{"formula": "Ga2O3 in the amorphous phase", "case": "Ga atom (neighbours O at 1.85, 1.89, 1.93 and 1.97 Å; nearest metal Ga at 2.87 Å; 2.0 Å from the defect) at an O vacancy (charge +1; the missing O was bonded to 3 Ga; nearest metals Ga at 1.7 Å, Ga at 2.0 Å, Ga at 2.3 Å, Ga at 3.1 Å and Ga at 3.6 Å)", "xc": "r²SCAN", "remark": "not checked against measurements; a learned potential made the glass; this method's Ga and In couplings were 30 to 70% too small in two measured radicals; the isotropic part lacks core polarization; this form is never the stable one in HSE06", "isotropic ⁶⁹Ga hyperfine coupling [MHz]": 268, "principal ⁶⁹Ga hyperfine value (smallest in size) [MHz]": 250, "principal ⁶⁹Ga hyperfine value (middle in size) [MHz]": 253, "principal ⁶⁹Ga hyperfine value (largest in size) [MHz]": 300}
{"formula": "amorphous InGaZnO4", "case": "Ga atom (neighbours O at 1.79, 1.86 and 1.93 Å; H at 1.63 Å; nearest metal Ga at 3.28 Å; 1.63 Å from the defect) at an O vacancy holding one H (charge 0; as H on metal; the missing O was bonded to 2 Ga and 1 Zn; nearest metals Zn at 1.8 Å, Ga at 1.9 Å, Ga at 1.9 Å, Zn at 3.2 Å and In at 3.3 Å)", "xc": "r²SCAN", "remark": "not checked against measurements; a learned potential made the glass; it may ionize in a larger cell; this method's Ga and In couplings were 30 to 70% too small in two measured radicals; the isotropic part lacks core polarization; this form is never the stable one in HSE06", "isotropic ⁶⁹Ga hyperfine coupling [MHz]": 78.5, "principal ⁶⁹Ga hyperfine value (smallest in size) [MHz]": 70.3, "principal ⁶⁹Ga hyperfine value (middle in size) [MHz]": 71.7, "principal ⁶⁹Ga hyperfine value (largest in size) [MHz]": 93.5}